DFT results

Compound	System	Functional	Remark	Nuclear quadrupole coupling constant C_Q of ¹⁷O [MHz]	Electric field gradient asymmetry parameter
a-InGaZnO₄ obtained at a quenching rate of 270 K ps⁻¹	O atom (neighbours Zn at 1.99 Å (which has 4 O), Zn at 2.03 Å (4 O), Ga at 2.09 Å (5 O), In at 2.19 Å (6 O); 3.19 Å from the defect) at an O vacancy holding two H (charge 0; as two H on metals; the missing O was bonded to 1 In, 1 Ga and 2 Zn; nearest metals Ga at 1.9 Å, Zn at 2.1 Å, Zn at 3.1 Å, In at 3.3 Å and In at 3.4 Å)	LAK on r²SCAN geometries	such values missed their lab check; a learned potential made the glass; includes a lasting rearrangement of the glass	-2.25	0.65